DFT results

The nearest metal to an H on metal at an O vacancy holding one H (charge +1) in a-InGaZnO4 was studied in r2SCAN ΔSCF (remark: not checked against measurements; a learned potential made the glass; without the cell's charged background, about 0.2 eV higher per unit of positive charge; some sites aren't minima in HSE06; some sites include a lasting rearrangement of the glass), where its lowest shift in Zn 2p core-electron binding energy (ΔCEBE) among 17 zinc sites, measured from the zinc mean in the defect-free film equals -0.23 eV, its Zn 2p BE shift vs. the defect-free film's Zn mean (highest of 17 sites occupied by Zn) equals 1.11 eV, its mean core-level binding-energy shift ΔEB of Zn 2p (12 sites bonded to 3 O and 1 H, zero at the Zn average of the defect-free film) equals 0.36 eV and its mean core-level binding-energy shift ΔEB of Zn 2p (4 sites bonded to 4 O and 1 H, zero at the Zn average of the defect-free film) equals 0.13 eV.